Simulation summary

formula, symmetry, functional, result
TaTlK2Te4, I-4, r2SCAN+rVV10 shifted to the HSE06 gap, zero-frequency electronic refractive index 2.55; high-frequency relative permittivity 6.49; refractive index at 589 nm 3.43; static electronic birefringence 0.307; birefringence (λ = 589 nm) 0.787; optical absorption edge at 1 μm⁻¹ (direct transitions only) 1.89 eV
ScY3K4O8, R-3m, r2SCAN shifted to the HSE06 gap, zero-frequency electronic refractive index 1.81; high-frequency relative permittivity 3.28; refractive index at 589 nm 1.84; static electronic birefringence 0.070; birefringence (λ = 589 nm) 0.076; reciprocal dispersive power 42
CsSiHTeSe, Cm, r2SCAN+rVV10 shifted to the HSE06 gap, zero-frequency electronic refractive index 2.20; high-frequency relative permittivity 4.84; refractive index at 589 nm 2.48; static electronic birefringence 0.355; birefringence (λ = 589 nm) 0.831; optical absorption edge at 1 μm⁻¹ (direct transitions only) 2.08 eV
NaLi2Nb3N6, C2/m, r2SCAN shifted to the HSE06 gap, zero-frequency electronic refractive index 3.02; high-frequency relative permittivity 9.10; refractive index at 589 nm 3.65; static electronic birefringence 0.759; birefringence (λ = 589 nm) 1.321; optical absorption edge at 1 μm⁻¹ (direct transitions only) 2.18 eV